First-principles data

hybrid DFT (HSE06) predicts that CuHg3 in I4/mmm, no. 139 has a volume of 20.2 Å³/atom.